First-principles data

crystal, space group, case, theory, remark, result, observed
cubic Mg₂₄Zn₇TiS₃₂, "Pm3̄m, no. 221", -, DFT (PBEsol), the magnetic order is undecided, largest local moment 0.75 μ_B; saturation magnetic polarisation J_s 0.01 T; absolute value of the spin polarization at E_F 84 %; energy of the lowest non-ferromagnetic order relative to the ferromagnetic state 1 meV per magnetic atom, -
tetragonal FeCoAl₂, "P4/mmm, no. 123", -, DFT (r2SCAN), -, volume per atom 11.7 Å³ per atom, -
cubic Sc₃NbC₃, "Pm3̄m, no. 221", point defect Hᵢ, DFT (r2SCAN), -, binding energy (BE) of one additional H atom 1.05 eV; relaxation volume of one H interstitial 0.3 Å3; M_tot(host cell + one H atom) − M_tot(host cell) 0.00 μ_B, -
KBe4P3, R-3m, -, DFT (r2SCAN), -, ΔE_f -0.42 eV per atom, -
Ni2IrGa3, Cmmm, "(021) surface, no spin", DFT (r2SCAN), -, vacuum work function 4.65 eV, -
cubic Y₄C₃, "I4̄3d, no. 220", -, r2SCAN+rVV10, -, shear modulus μ 33 GPa; modulus of elasticity 89 GPa, -
orthorhombic W₅NiSi₁₀P₂₀, "Cmc2₁, no. 36", -, r2SCAN+rVV10, -, ΔE_f -0.28 eV per atom, -
triclinic Ba₉Ca₃La₄Fe₈O₃₀, "P1, no. 1", -, r2SCAN+U, the magnetic order is undecided, largest local moment 3.85 μ_B; saturation magnetic polarisation J_s 0.28 T; energy of the lowest non-ferromagnetic order relative to the ferromagnetic state -64 meV per magnetic atom, -
CdRe2O8, Pa-3, -, hybrid DFT (HSE06), -, ΔE_f -1.55 eV per atom, -
tetragonal Cr₂RhO₆, "P4₂/mnm, no. 136", (110) face, DFT (r2SCAN), -, vacuum work function 6.18 eV, -
Ca2TeS, R-3m, -, QSGW, -, calculated E_gap 3.49 eV, -
orthorhombic MgSnO₃, "Ibca, no. 73", -, hybrid DFT (HSE06), -, calculated smallest valence-to-conduction band separation at the same k-point 4.01 eV; bandgap calculated with spin–orbit coupling (SOC) 3.96 eV; density 5.54 g/cm3; energy above the lowest-energy combination of other phases 12 meV per atom, "MgSnO3 (phase not stated): optical gap = 3.38 eV (film, direct allowed, spray-deposited from 1:1 Mg:Sn solution, annealed at 500 C, Tauc plot)"
Mn4GeSi, P4mm, -, DFT (r2SCAN), -, largest local moment 3.74 μ_B; saturation magnetic polarisation J_s 0.00 T; absolute value of the spin polarization at E_F 0.00 %; energy of the lowest non-ferromagnetic order relative to the ferromagnetic state -25.9 meV per magnetic atom, -
orthorhombic Na₂Ba₉Sn₃O₄, "Cmmm, no. 65", (021) face, r2SCAN+rVV10, -, vacuum work function 2.17 eV, -
orthorhombic CsPd₂As₂, "Cmcm, no. 63", (001) face, DFT (r2SCAN), -, surface energy 0.30 J m⁻², -
NiCd4, Im-3m, "(110) surface, no spin", DFT (r2SCAN), -, surface energy 0.88 J m⁻², -
Pd3Be16Zn5, P-43m, -, revTPSS, -, ΔE_f -0.25 eV per atom, -
trigonal RuSn₄Te₂, "P3̄m1, no. 164", (0001) face, DFT (r2SCAN), -, vacuum work function 4.71 eV, -
orthorhombic In₂AlP₃, "Imm2, no. 44", -, hybrid DFT (HSE06), -, volume per atom 23.8 Å³ per atom, -
NaBa2Sr2SiS4, I-4, -, hybrid DFT (HSE06), -, calculated smallest valence-to-conduction band separation at the same k-point 2.25 eV; bandgap calculated with spin–orbit coupling (SOC) 2.12 eV, -
monoclinic YSc₂Ge₆SbTe₁₂, "C2/m, no. 12", (111) face, DFT (r2SCAN), -, surface energy 0.31 J m⁻², -
orthorhombic Sc₂SiAs, "Cmcm, no. 63", -, r2SCAN+rVV10, -, density 4.15 g/cm3; energy above the lowest-energy combination of other phases 32 meV per atom; energy of cohesion 5.30 eV per atom; N(E_F) 0.30 per eV per atom, -
rhombohedral Sm₂SnSb, "R3̄m, no. 166", (101̄7) face, DFT (r2SCAN), -, surface energy 0.84 J m⁻², -
orthorhombic ScHf₂IrGe₂, "Cmcm, no. 63", "(010) face, slab: large", RPBE, -, RPBE-calculated adsorption energy E_ads for CO -1.00 eV, -
monoclinic Hf₂ZrO₆, "P2₁/c, no. 14", -, DFT (r2SCAN), -, static relative permittivity 18.4, -
monoclinic CsRbWMo₂Tc₃Sb₃Se₃, "P2₁/m, no. 11", -, r2SCAN+rVV10, -, shear modulus μ 19 GPa; modulus of elasticity 48 GPa, -
orthorhombic GaAsO₄, "Imma, no. 74", -, "r2SCAN+rVV10, averaged at 300 K", -, avg. m_h* 2.46 m_0, -
RbHf4Zr2N7, R-3m, -, DFT (r2SCAN), -, shear modulus μ 111 GPa; modulus of elasticity 280 GPa, -
rhombohedral LaHfN₂, "R3̄m, no. 166", (101̄7) face, DFT (r2SCAN), -, vacuum work function 2.04 eV, -
orthorhombic CaY₂ScAl₃HfO₁₂, "Ibca, no. 73", -, hybrid DFT (HSE06), -, calculated E_gap 6.19 eV, -
ErRu3Si2, Imma, -, DFT (r2SCAN), -, volume per atom 15.7 Å³ per atom, -
orthorhombic LiPr₄AgO₈, "Cmmm, no. 65", "neutral point defect V_O, under oxygen-rich conditions", DFT (r2SCAN), -, E_f 1.82 eV, -